Calculated properties

- 2H epsilon-gallium monoselenide, 2D sheet, layer count 1: PBE+D3(BJ) hole mass (harmonic mean over directions) 3.019 m_e
- SnPb2CdZnSe5 (Cm): GGA-PBE hole mass (harmonic mean over directions) 0.322 m_e
- CuTe2Cl (P21/c), 2D sheet, 2 ML: LDA (remark: doubtful) hole mass (harmonic mean over directions) 1.442 m_e
- Cd3HgZn4Se8 (R3m): GGA-PBE hole mass (harmonic mean over directions) 0.123 m_e, shear modulus (Hill average) 19.26 GPa, Young's modulus (Hill average) 51.07 GPa, elastic constant C11 76.42 GPa, elastic constant C12 34.12 GPa, elastic constant C13 32.08 GPa